clean TiN(100) surface, reaction [C4H10N]* + Ru(tmm)(CO)3 → [C4H10N]Ru(tmm)(CO)2* + CO (Ru(tmm)(CO)3 = tricarbonyl(trimethylenemethane)ruthenium) at a full inhibitor layer of butylamine (bound by BuNH2 → C4H10N* + ½ H2; 5.6 per nm²), less one molecule per cell,, 1.78 nm² of surface per supercell; optB88-vdW//r2SCAN+rVV10 (remark: not checked against measurements; a higher saddle may lie on the way; a spectator ligand has slipped on or left its metal; an unconfirmed saddle); transition-state energy relative to the separated reactants 1.54 eV
SiH2I adsorbed on Co/Si-terminated CoSi(100); rev-vdW-DF2; internal Si-I bond length of the adsorbate 2.77 Å
bond-breaking step that turns adsorbed CH3OH into adsorbed CH3O plus hydrogen adatom on Al/Ir-terminated IrAl(110); rev-vdW-DF2; O-H separation at the saddle point for the dissociating bond 1.35 Å; abs(ν_imag) at the TS, rigid slab 1002 cm-1; total net Bader charge of the adsorbed species in the TS geometry -0.46 e; ZPE correction to E_a,fwd -0.19 eV
a free-standing (101) film of 8 cation layers cut from polar orthorhombic (Pca21) ZrO2, polar axis c, with 1 × (O²⁻ added on the positive face and O²⁻ taken off on the negative face) per 37 Å² cell; r2SCAN+rVV10 (remark: not checked against measurements); mean cation Bader charge Q_B in cation layer 1 from the positively polarised surface 2.58 e; mean cation Bader charge Q_B in cation layer 2 from the positively polarised surface 2.65 e; mean cation Bader charge Q_B in cation layer 3 from the positively polarised surface 2.68 e; mean cation Bader charge Q_B in cation layer 4 from the positively polarised surface 2.68 e; mean cation Bader charge Q_B in cation layer 5 from the positively polarised surface 2.67 e; mean cation Bader charge Q_B in cation layer 6 from the positively polarised surface 2.67 e
amorphous InGaZnO4 (bare surface), etch step *ZnF + HF(g) → *ZnF-F + H (on 1 O) (HF splitting its H-F bond; once the site has reacted with 1 HF), at a site with one Zn that starts bonded to F at 1.96, O at 1.96, O at 1.98 and O at 2.04 Å, 1.16 nm² cell; RPBE//r2SCAN+rVV10 (remark: not checked against measurements; an adsorbed atom ends beneath the surface; one patch of a glass that a learned potential made; other bonds change too; the reference surface relaxed to a lower form); energy of the same dissociation (from the separated reactants to its lowest product found, which may be bonded otherwise than in the equation) -0.85 eV
amorphous multicomponent oxide with In, Ga and Zn cations in a mole ratio of 1:1:2, Zn atom (bonded to 4 O; to 5 O without the defect; 3.11 Å from the defect) at an O vacancy holding two H (charge 0; as two H on metals; the missing O was bonded to 2 In and 2 Zn; nearest metals Zn at 1.8 Å, In at 2.2 Å, In at 2.4 Å, Zn at 3.0 Å and Ga at 3.4 Å); r²SCAN (remark: not checked against measurements; a learned potential made the glass; with the core hole its sign may differ); initial-state chemical shift of the Zn 1s binding energy from its mean in the defect-free film 0.20 eV; Zn 1s BE shift (initial state only, same atom, defective minus pristine) 0.03 eV
gas-phase dissociative electron attachment e⁻ + GaH2(SiMe3) → GaH(SiMe3) + H⁻; CCSD(T)//ωB97X-D3(BJ) (remark: not checked against measurements); minimum energy thermochemically required for the reaction at 0 K 2.60 eV
gas-phase reaction Zr(NMe2)2(OiPr)2 → Zr(NMe2)(OiPr)2 + NMe2; CCSD(T)//PBE0-D3(BJ) (remark: not checked against measurements); ΔH_diss(298 K) of the bond 361.8 kJ/mol
amorphous In-Ga-Zn oxide (In:Ga:Zn = 1:3:2), O atom (bonded to 1 In, 1 Ga and 2 Zn; 3.21 Å from the defect) at interstitial H (charge +1; as a hydroxyl; nearest metals Zn at 2.4 Å, In at 2.4 Å, Zn at 2.5 Å, Zn at 2.7 Å and Zn at 2.7 Å); HSE06 on r2SCAN geometries (remark: such values missed their lab check; a learned potential made the glass); electric quadrupole coupling constant C_Q of the O-17 nucleus -2.95 MHz
ZB GaAs, Al_i defect; HSE (remark: a charge may not be stable; a lower state may be missing; this method missed its lab check); maximum stable charge state, q_max 3 e
aqueous cleavage of the Si-O bond of SiH3-OSiH3 (a cluster model of hydrogen silsesquioxane) by water (helped by H3PO4), 1 M etchant, +3 explicit H2O, direct reaction, no adduct formed; ωB97M-V/SMD//B3LYP-D4 (remark: this method missed its lab check); Δ‡G at 25 °C (greatest increase from the reactants or any preceding local minimum) 76.9 kJ/mol; log10 of the per-bond transition state theory rate in s⁻¹ at 25 °C in 1 M etchant -0.7; log_10 of the per-bond second-order Eyring rate constant (M⁻¹ s⁻¹) at 25 °C in the dilute limit -0.7
the reaction cyclo[C(CH)CHCHCHCH]* + O* → cyclo[C(C)CHCHCHCH]* + OH* on Ir(211); optB88-vdW//rev-vdW-DF2 (remark: the same calculation in rev-vdW-DF2 missed its lab check); activation barrier with respect to the separately adsorbed reactants 1.49 eV
isolated Au adatom on free-standing 1H-phase monolayer MoS2 with one S vacancy in the top surface, strained biaxially by +2% (tensile), at the saddle point for penetration through the sheet; r2SCAN+rVV10; energy cost of deforming the sheet 4.85 eV
amorphous multicomponent oxide with In, Ga and Zn cations in a mole ratio of 2:1:1, In atom (bonded to 6 O at 2.09 to 2.26 Å), pristine structure from quench run 3; LAK on r2SCAN geometries (remark: such values missed their lab check, which had only other elements; a learned potential made the glass); ¹¹⁵In quadrupole coupling C_Q (eQV_zz/h) 144 MHz
α-quartz SiO2 in P3221, Al on Si's site next to a vacancy of O, charge -1, atom: Si with 3 O at 1.66 to 1.67 Å and 1 Al at 2.51 Å, 1.4 Å from the defect; r²SCAN; net Bader charge on Si in the ground state 1.78 e; change in Si Bader charge relative to the perfect crystal -1.45 e
Al3Sc in #221, Mo substituting for Sc at the (111) antiphase boundary, fault vector 1/2[1-10]; r2SCAN (VASP) (remark: not checked against measurements; the reference site may not be converged); E_seg at the site nearest the fault plane, negative for binding -0.811 eV; change in the fault energy per 1% of sites (of the Sc sites, estimated for a dilute random solution) -9.7 mJ/m²
native copper oxide modeled as Cu2O(100) with 5.6 bridging OH nm⁻², reaction [C2H3O2]* + Ru(tmm)(CO)3 → [C2H3O2]Ru(tmm)(CO)2* + CO (Ru(tmm)(CO)3 = tricarbonyl(trimethylenemethane)ruthenium) at a full inhibitor layer of acetic acid (bound by AcOH + OH* → C2H3O2* + H2O; 5.6 per nm²), 1.43 nm² periodic slab, gas held at 10 Pa; transition-state theory on r2SCAN+rVV10 (remark: not checked against measurements; an unconfirmed saddle; the separated products may be too high; with estimated vibrations); log10 of the net turnover frequency in s⁻¹ at 150 °C, neglecting competing reactions -20.0; log10 of the net turnover frequency in s⁻¹ at 250 °C, neglecting competing reactions -16.4; log10 of the net turnover frequency in s⁻¹ at 350 °C, neglecting competing reactions -14.0
the aqueous equilibrium [Zn(HSO4)(H2O)5]⁺ ⇌ [Zn(SO4)(H2O)5] + H⁺, ligand, in any protonation state: sulfate; r2SCAN-D4/SMD//B3LYP-D4 with no outer waters and a literature proton hydration energy (remark: the same calculation in ωB97M-V/SMD missed its lab check; the method's mean absolute error on like measurements is 4.0 log units); pKa value at 25 °C -2.1
AuCu3-type LaTl3, r2SCAN-optimized geometry; LAK; Fermi velocity averaged over the Fermi surface 8.72 ×10⁵ m/s
CH3CH(CH3)OH(ads) → CH3CH(CH3)O(ads) + H(ads) on Al-terminated γ-TiAl(110); harmonic transition-state theory on r2SCAN+rVV10//rev-vdW-DF2 (remark: the same calculation in rev-vdW-DF2 missed its lab check on barriers; the slab's lower magnetic state isn't used); log10 of the rate constant of the forward reaction in s⁻¹ at 200 °C 9.9; log10 of the rate constant of the forward reaction in s⁻¹ at 300 °C 10.4; log10 of the rate constant of the forward reaction in s⁻¹ at 400 °C 10.8; log10 of the reverse reaction rate per site in s⁻¹ at unit coverages and 300 °C -0.9; common logarithm of the reaction probability per molecule striking the surface from the gas at 300 °C 0.0
HBr adsorbed on clean Si(100)-p(2×2) with tilted dimers, 0.8 molecules nm⁻², periodic surface cell, 1.18 nm² in area; HSE06//r2SCAN+rVV10 (remark: r2SCAN+rVV10 missed its lab check on level shifts); vacuum-level shift ΔE_vac from the unmodified surface, with the slab-interior potential as reference 0.08 eV
the gas-phase dissociation SnMe(NH2) → SnMe + NH2; CCSD(T)//ωB97X-D3(BJ) (remark: not checked against measurements); D_0 3.26 eV
aqueous-phase scission of the Si–Si bond in SiH3-SiH3 (a molecular model of silicon) by H3PO4, 1 M etchant, +3 explicit H2O, direct reaction, no adduct formed; DLPNO-CCSD(T)/CBS//B3LYP-D4 plus ωB97M-V/SMD solvation (remark: this method missed its lab check; the change with temperature is unreliable); log10 of the per-bond transition state theory rate in s⁻¹ at 80 °C in 1 M etchant -10.7; log10 of the per-bond transition state theory rate in s⁻¹ at 160 °C in 1 M etchant -8.0
α-Al2O3, V_O-F_O associate, charge 0, spin 1/2, about C1 symmetry, nucleus: O with 4 Al at 1.85 to 2.01 Å, 3.06 Å from the atom with the most spin; HSE; integrated p spin density inside the atomic PAW sphere 0.023 electrons
Ga2S3 monolayer in the α-In2Se3 structural family, biaxial strain of +4%, optimized from a polar starting geometry, lower metal four-coordinate and upper metal six-coordinate; r²SCAN (remark: not checked against measurements; another form is lower than the polar one); cell parameter a 3.752 Å; thickness between the outermost atomic planes 5.76 Å; height of the middle anion above the metals' mean 0.339 Å; perpendicular 2D polarization P_⊥ (positive from bottom to top) -12.70 pC/m; electrostatic potential difference (top vacuum minus bottom vacuum) -1.434 V; mean in-plane 2D stress (positive if tensile) 5.33 N/m
surface reaction between Al(CH3)3* and WF6* giving Al(CH3)3F* and WF5* on tungsten (110); RPBE//rev-vdW-DF2 (remark: this method puts whole depositions too far uphill; an adsorbed state has a lower form, perhaps behind a barrier; a pose with a barely broken bond is lower); reaction energy with each species adsorbed separately -1.46 eV
Al-substituted polar orthorhombic Hf0.5Zr0.5O2 with Al on 6.25% of cation sites and 1.56% of the O sites vacant to compensate it, film orientation (111), biaxial strain +2%, one Hf15Zr15Al2O63 SQS, switching path: uniform, via Pbcm, oxygen through the cation planes; r2SCAN+rVV10; average anion displacement relative to the cations 0.846 Å; average dynamical charge per anion along the switching path -2.03 e
orthorhombic Pca2_1 Hf0.5Zr0.5O2 with Gd and Si on 6.25% and 3.12% of the cation sites and compensating V_O on 1.56% of the O sites, fully relaxed, one Zr15Hf14Gd2SiO63 SQS, uniform shift-across (SA) switching path through Pbcm, O passing through the cation planes; r²SCAN (remark: the same calculation in r2SCAN+rVV10 missed its lab check; real films switch at far lower fields); ideal coercive field from the steepest point of the switching energy profile, forward 19.6 MV/cm; E_c (intrinsic, max. path slope, backward) 22.6 MV/cm
surface reaction C2H5_ads → CH3CH_ads + H_ads on single-crystal Rh(111); harmonic transition-state theory on RPBE//rev-vdW-DF2; log10 of the rate constant of the forward reaction in s⁻¹ at 200 °C 8.9; log10 of the rate constant of the forward reaction in s⁻¹ at 300 °C 9.5; log10 of the rate constant of the forward reaction in s⁻¹ at 400 °C 10.0; log10 of the reverse reaction rate per site in s⁻¹ at unit coverages and 300 °C 7.0
amorphous InGaO_x (In/Ga = 3/1), In atom (bonded to 5 O; to 4 O without the defect; 3.37 Å from the defect) at interstitial H (charge -1; as H on metal; nearest metals In at 1.8 Å, In at 1.9 Å, Ga at 3.1 Å, In at 3.2 Å and In at 3.4 Å); HSE06 on r2SCAN geometries (remark: such values missed their lab check, which had only other elements; a learned potential made the glass; usually not the lowest form at this charge; includes a lasting rearrangement of the glass); ¹¹⁵In quadrupole coupling C_Q (eQV_zz/h) -451 MHz
wurtzite GaN in #186, H_i-In_Ga associate, charge -1, Cs symmetry, local vibrational mode: the 3rd highest of 3; HSE06 at r2SCAN's lattice; ω_harm (72-site cell, 1 k-point) 1201 cm-1
hydroxylated monoclinic HfO2(-111), with 2.3 terminal OH and 2.3 bridging OH per nm², Hf atom (in C6H17HfN2O; bonded to 2 N and O, and to 2 O of the surface) of the adsorbed product of the step O-Hf(NEtMe)3* + H2O → O-Hf(NEtMe)2(OH)* + HNEtMe (earlier: Hf(NEtMe)4 binds at O-H and loses NEtMe as HNEtMe), coverage 0.76 per nm²; r2SCAN ΔSCF on r2SCAN+rVV10 geometries (remark: not checked against measurements; the product may have lower forms; less sure for a transition metal in a compound); Hf 4f7/2 binding energy minus that of Hf coordinated to 4 N in gas-phase TEMAHf 0.67 eV; initial-state part of the Hf 4f7/2 shift (relative to Hf bonded to 4 N in gaseous Hf(NEtMe)4) 1.36 eV; final-state (screening) part of the Hf 4f7/2 shift (relative to Hf bonded to 4 N in gaseous Hf(NEtMe)4) -0.69 eV